Ba2InGa3 intermetallic [Fmmm], neutral antisite In on the Ga sublattice (site 1 of 2), 24-atom cell by HSE => density of states within about 0.4 eV of the Fermi energy 0.465 states/eV per atom
SrSiO3 [Pm-3m], Ni at the Si position, 1 in 8 by LDA (remark: doubtful: the run may have ended in a false, metastable or unconverged electronic or spin state) => calculated widest band gap in the vicinity of the Fermi level 3.451 eV
NbSnS3Se [P3m1], Sb at the Sn position (next to 6 S), 1 in 6 by HSE06+D3(BJ) (remark: doubtful: it includes the strain energy of another functional's geometry) => substitutional energy 1.5 eV
ZrRhZnIn [F-43m], (110) surface, 4.6 Å film by r2SCAN+SOC => WF 4.3 eV
CeSi (cerium silicide) [Pnma], (010) slab, 3.8 Å film by GGA-PBEsol => density of states within about 0.2 eV of the Fermi energy 3.941 states/eV per atom, electron spin polarization in an energy window around EF 95.47 %, highest spin moment of any atom 0.879 μ_B
MgZnSi2O6 [C2/c], (001) slab, 7.4 Å film by GGA-PBEsol => ionization potential 6.3 eV
Sr2AlBiO6 (strontium aluminum bismuth oxide) [P21/c], Sn at the Al position, 1 in 4 by r²SCAN => lattice parameter a 5.704 Å, b 5.691 Å, lattice constant c 9.852 Å, ⟨dNN⟩ (dopant site, 6-fold coordination) 2.031 Å, ΔV_atom/V_atom 4.115 %
Fe6Co intermetallic [R-3m], (0001) slab, 17.0 Å film by HISS (remark: doubtful: it includes the strain energy of another functional's geometry) => γ_surf 2.1 J/m2